DFT results

| formula | space group | method | Ce-site m$_{spin}$ magnitude (incl. SOC, excl. Ho 4f moments) [μB] | net m$_{spin}$ (with SOC, excl. Ho 4f) [μB per formula unit] |
|---|---|---|---|---|
| hexagonal CeHoH₂I₄ | P-6m2, #187 | r2SCAN+rVV10 | 0.92 | 0.99 |